Calculated properties

Within r2SCAN+rVV10, Hf₀.₅Zr₀.₅O₂, tetragonal, S.G. P42/nmc, N on 3.12% of anion sites, compensating O vacancies on 1.56% of O sites (lattice-matched to the polar phase's (111) plane under -2% biaxial strain, own minimum-energy orientation, cation disorder from a single Hf₁₆Zr₁₆O₆₁N₂ SQS) is found to have an average effective coordination number of Hf of 6.6, a mean Hf bond length of 2.130 Å, an average effective coordination number of Zr of 6.7, a mean Zr bond length of 2.152 Å, an average effective coordination number of O of 3.4 and a mean O bond length of 2.141 Å.
O-deficient orthorhombic Pca2_1 HfO₂ with uncompensated vacancies on 3.12% of the O sites (constrained to polar-phase (001) (ε_biaxial = +2%), own most stable orientation, Hf₃₂O₆₂ per cell) was studied in r2SCAN+rVV10, where its average effective coordination number of Hf equals 6.4, its mean Hf bond length equals 2.138 Å, its average effective coordination number of O equals 3.4 and its mean O bond length equals 2.138 Å.